Calculated properties

Compound  Case  Method  Remark  Result
low-density amorphous InGaZnO4 (4.75 g/cm³)  Ga atom (bonded to 4 O; 3.23 Å from the defect) at an O vacancy holding one H (charge +1; as H on metal; the missing O was bonded to 2 In and 1 Ga; nearest metals Ga at 1.9 Å, In at 2.1 Å, In at 2.5 Å, Ga at 3.3 Å and In at 3.7 Å)  LAK on r²SCAN geometries  such values missed their lab check; a learned potential made the glass  ⁷¹Ga C_Q -15.9 MHz
amorphous Ga2O3  Ga atom (bonded to 5 O and 1 H; to 5 O without the defect; 2.06 Å from the defect) at interstitial H (charge -1; as H on metal; nearest metals Ga at 1.6 Å, Ga at 2.1 Å, Ga at 2.8 Å, Ga at 2.8 Å and Ga at 3.5 Å)  LAK on r²SCAN geometries  such values missed their lab check; a learned potential made the glass; usually not the lowest form at this charge  ⁷¹Ga C_Q 10.0 MHz
amorphous InGaZnO_x (In/Ga/Zn molar ratio 1/3/2)  Ga atom (bonded to 5 O; 3.39 Å from the defect) (the lower in coupling of 2 such) at interstitial H (charge +1; as a hydroxyl; nearest metals Ga at 2.5 Å, Zn at 2.7 Å, In at 2.8 Å, Ga at 3.4 Å and Ga at 3.4 Å)  DFT (r2SCAN)  such values missed their lab check; a learned potential made the glass  ⁷¹Ga C_Q -18.6 MHz; EFG tensor asymmetry 0.50
amorphous InGaZnO_x (In/Ga/Zn molar ratio 2/1/1)  Ga atom (bonded to 4 O at 1.81 to 1.89 Å), quenched, defect-free, sample ID 6  HSE06 on r²SCAN geometries  such values missed their lab check; a learned potential made the glass  ⁷¹Ga C_Q 21.4 MHz
In-Ga-O in the amorphous phase (In:Ga at. ratio 1:5)  Ga atom (bonded to 4 O at 1.83 to 1.86 Å) (the 2nd highest in coupling of 3 such), quenched, defect-free, sample ID 2  r²SCAN with semicore states  such values missed their lab check; a learned potential made the glass  ⁷¹Ga C_Q 10.3 MHz
amorphous In-Ga-Zn oxide (In:Ga:Zn = 1:3:6)  Ga atom (bonded to 4 O at 1.80 to 1.89 Å) (the lower in coupling of 2 such), defect-free, quenched sample 2  HSE06 on r²SCAN geometries  such values missed their lab check; a learned potential made the glass  ⁷¹Ga C_Q -10.3 MHz
In-Ga-O in the amorphous phase (In:Ga at. ratio 1:1)  Ga atom (bonded to 5 O; 3.54 Å from the defect) at an O vacancy (charge 0; the missing O was bonded to 2 In and 1 Ga; nearest metals In at 1.8 Å, In at 2.3 Å, Ga at 3.0 Å, Ga at 3.1 Å and Ga at 3.3 Å)  HSE06 on r²SCAN geometries  such values missed their lab check; a learned potential made the glass  ⁷¹Ga C_Q 8.7 MHz
amorphous InGaZnO_x (In/Ga/Zn molar ratio 2/2/1)  Ga atom (bonded to 5 O; 3.83 Å from the defect) at interstitial H (charge +1; as a hydroxyl; nearest metals Ga at 2.3 Å, Ga at 2.4 Å, Ga at 2.6 Å, Zn at 2.7 Å and In at 2.7 Å)  HSE06 on r²SCAN geometries  such values missed their lab check; a learned potential made the glass  ⁷¹Ga C_Q -9.3 MHz
Ga-Zn-O in the amorphous phase (Ga:Zn at. ratio 1:1)  Ga atom (bonded to 4 O at 1.82 to 1.91 Å), quenched, defect-free, sample ID 2  r²SCAN with semicore states  such values missed their lab check; a learned potential made the glass  ⁷¹Ga C_Q -18.0 MHz
In-Ga-O in the amorphous phase (In:Ga at. ratio 1:2)  Ga atom (bonded to 5 O at 1.89 to 2.00 Å), quenched, defect-free, sample ID 1  LAK on r²SCAN geometries  such values missed their lab check; a learned potential made the glass  ⁷¹Ga C_Q 20.3 MHz
amorphous In-Ga-Zn oxide (In:Ga:Zn = 4:1:1)  Ga atom (bonded to 4 O at 1.82 to 1.85 Å), defect-free, quenched sample 3  HSE06 on r²SCAN geometries  such values missed their lab check; a learned potential made the glass  ⁷¹Ga C_Q 19.4 MHz
amorphous InGaZnO_x (In/Ga/Zn molar ratio 1/1/2)  Ga atom (bonded to 4 O; 3.63 Å from the defect) at an O vacancy holding one H (charge +1; as H on metal; the missing O was bonded to 1 In, 1 Ga and 2 Zn; nearest metals Zn at 2.0 Å, Zn at 2.0 Å, In at 2.2 Å, Ga at 2.5 Å and Zn at 3.4 Å)  DFT (r2SCAN)  such values missed their lab check; a learned potential made the glass  ⁷¹Ga C_Q 11.1 MHz; EFG tensor asymmetry 0.84